First-principles data

Crystal, Space group, System, Theory, Remark, Result
hexagonal La2O3, P-3m1, "interstitial O, charge -2", r2SCAN meta-GGA, "such values missed their lab check, which had only other elements", "ΔEB(La 3d) relative to the perfect crystal (initial state, mean of 6 atoms 2.6 Å from the defect centre) -0.09 eV; ΔEB(La 3d) relative to the perfect crystal (initial state, mean of 6 atoms 4.9 Å from the defect centre) -0.39 eV"
"Si(100)-(2×1), with one Cl on each dimer atom", -, "etch step (*Si)2(*SiCl)SiCl + HF(g) → (*Si)2(*SiCl)SiF + HCl(g) (HF replacing Cl), 1.18 nm² cell", transition-state theory on HSE06-D3(BJ)//r2SCAN+rVV10, r2SCAN+rVV10 missed its lab check on barriers, "log₁₀ of the barrier-crossing rate (s⁻¹ per free site) from the gas phase at 25 °C and 1 Torr -14.5; log₁₀ of the barrier-crossing rate (s⁻¹ per free site) from the gas phase at 250 °C and 1 Torr -7.0; log₁₀ of the barrier-crossing rate (s⁻¹ per free site) from the gas phase at 600 °C and 1 Torr -2.9; log10 k (k in s⁻¹, reaction from the adsorbed state, 25 °C) -8.4"